Calculated properties

Formula; Case; Theory; Result
gaseous Ag(dmae)⁺; doublet, cation of: (2-dimethylaminoethoxo)silver; ωB97X-D3(BJ); "Hirshfeld partial charge on silver 0.57 e; Hirshfeld charge on the 2-dimethylaminoethoxo ligand 0.43 e; integrated spin density on the Ag atom (Hirshfeld partitioning) 0.01; Hirshfeld spin population on the 2-dimethylaminoethoxo ligand 0.99"
gaseous Ag(allyl); name: (allyl)silver; ωB97X-D3(BJ); "Hirshfeld partial charge on silver 0.28 e; allyl Hirshfeld charge -0.28 e"
gaseous Ag(O2CH)⁺; doublet, cation of: (formato)silver; ωB97X-D3(BJ); "Hirshfeld partial charge on silver 0.77 e; Hirshfeld charge on the formato ligand 0.24 e; integrated spin density on the Ag atom (Hirshfeld partitioning) 0.03; Hirshfeld spin population on the formato ligand 0.97"
gaseous Ag(CNMe)⁻; singlet, in loosely held pieces, anion of: (methyl isocyanide)silver; ωB97X-D3(BJ); Hirshfeld partial charge on silver -0.84 e
gaseous AgF2⁻; singlet, anion of: silver difluoride; ωB97X-D3(BJ); "Hirshfeld partial charge on silver 0.11 e; Hirshfeld charge q(F) per atom -0.56 e"
gaseous AgCl(CO)⁺; doublet, cation of: carbonylchlorosilver; ωB97X-D3(BJ); "Hirshfeld partial charge on silver 0.54 e; Hirshfeld partial charge on chlorine 0.25 e; Hirshfeld charge on the CO ligand 0.21 e; integrated spin density on the Ag atom (Hirshfeld partitioning) 0.05; integrated spin density on the Cl atom (Hirshfeld partitioning) 0.94; Hirshfeld spin on the bound CO 0.00"
gaseous Ag(MeCp)⁺; doublet, rearranged, cation of: (methylcyclopentadienyl)silver; ωB97X-D3(BJ); "Hirshfeld partial charge on silver 0.61 e; integrated spin density on the Ag atom (Hirshfeld partitioning) 0.02"
gaseous AgCl(PMe3); name: chloro(trimethylphosphine)silver; ωB97X-D3(BJ); "Hirshfeld partial charge on silver 0.19 e; Hirshfeld partial charge on chlorine -0.48 e; Hirshfeld charge on the trimethylphosphine ligand 0.29 e"
gaseous Ag(allyl)⁺; doublet, cation of: (allyl)silver; ωB97X-D3(BJ); "Hirshfeld partial charge on silver 0.70 e; allyl Hirshfeld charge 0.30 e; integrated spin density on the Ag atom (Hirshfeld partitioning) 0.12; Hirshfeld spin population on the allyl ligand 0.88"
gaseous AgI⁺; doublet, cation of: silver monoiodide; ωB97X-D3(BJ); "Hirshfeld partial charge on silver 0.64 e; Hirshfeld partial charge on iodine 0.36 e; integrated spin density on the Ag atom (Hirshfeld partitioning) 0.04; integrated spin density on the I atom (Hirshfeld partitioning) 0.96"